Computed values

DFT-r2SCAN gives the scandium manganese cadmium carbide Sc2MnCdC (P4/mmm) an a of 4.606 Å, a lattice parameter c of 3.954 Å, a calculated density of 5.331 g/cm3 and a nearest-neighbor distance averaged over all atoms of 2.319 Å.

DFT-PBEsol gives CrRu4 (I4/m) a V/N of 13.0 Å^3/atom.

DFT-PBEsol predicts that intermetallic Li8Ag (I4/mmm) has an E_form of -0.06 eV atom⁻¹.

DFT-PBEsol gives the potassium copper hydride KCuH3 (I4/mmm) (remark: doubtful: the gap is so narrow that the bands may be crossed or inverted) a calculated smallest direct gap of 0.172 eV.

DFT-PBEsol gives intermetallic Ni5Cu7 (P3m1) (biaxially strained by +2.4% in the (0001) plane, cell otherwise fixed) a mean density of states in a window of roughly ±0.4 eV centred on E_F of 0.980 states/eV per atom, a DOS spin polarization near E_F of -35.38 %, a max. atomic spin moment m_s of 0.469 μB, a strain energy per atom of 16.11 meV atom⁻¹ and a ⟨σ_∥⟩ (tension positive) of 9.471 GPa.

PET-OMat-S (machine-learned potential) gives BaPtGe (P213) (-3% biaxial strain in the (001) plane, other dimensions held) a strain energy per atom of 21.71 meV atom⁻¹ and a ⟨σ_∥⟩ (tension positive) of -4.381 GPa.

DFT-HSE06 gives the molybdenum iron gallium nitride Mo2FeGaN (P4/mmm) (at the lattice parameters of Cr2FeGaN) a mean density of states in a window of roughly ±0.2 eV centred on E_F of 0.422 states/eV per atom, a DOS spin polarization near E_F of -22.88 % and a max. atomic spin moment m_s of 2.827 μB.

DFT-HSE06 gives intermetallic Ba3La6CoNi2 (P-31m) a mean density of states in a window of roughly ±0.4 eV centred on E_F of 0.997 states/eV per atom.

PET-MAD-S 1.6+D3(BJ) (machine-learned potential) gives In2Al3N5 (C2/m) (+1% biaxial strain in the (001) plane) a V/N of 10.1 Å^3/atom.

PET-MAD-S 1.6 (machine-learned potential) predicts that InCd2Ag3Ba3Ge6 (F222) (applied [010]–[100] shear of +3.38%) has a strain energy per atom of 3.649 meV atom⁻¹ and a shear stress component of 1.407 GPa.

PET-OMat-S (machine-learned potential) predicts that ZnTaNbSb3 (I212121) (remark: without LO-TO splitting) has a highest optical phonon frequency at Γ of 241 1/cm.

DFT-HSE06 predicts that TaNbZr2Se6Te2 (P3m1) (on the lattice of TaNbPt2Se6Te2) has a mean density of states in a window of roughly ±0.4 eV centred on E_F of 0.349 states/eV per atom.

DFT (LDA) predicts that intermetallic ScNi5 (P6/mmm) (remark: doubtful: the smearing may have much effect on the result) has a mean density of states in a window of roughly ±0.2 eV centred on E_F of 1.242 states/eV per atom and a max. atomic spin moment m_s of 0.000 μB.

r2SCAN+D3(BJ) gives C6H18SSi2 (C2/c) (at 8 GPa) an average electron effective mass of 0.58 m_0.

EAM (force field) gives Fe7Co2Al3 (Immm) (Immm order with 67% unlike pairs) a V/N of 12.4 Å^3/atom.

DFT-HSE06 predicts that intermetallic IrCo2Cu2Al (Imm2) (remark: doubtful) has a minimum optical phonon frequency ω_min at the Γ point (imaginary modes negative) of -652.9 1/cm.